DFT results

compound  symmetry  system  method  density of states within about 0.2 eV of the Fermi energy [states/eV per atom]  mean magnitude of the group velocity on the Fermi surface [10⁵ m/s]
HfIr3  Pm-3m, no. 221  ε_biax = +1.2% in the (001) plane  PBE  0.680  5.067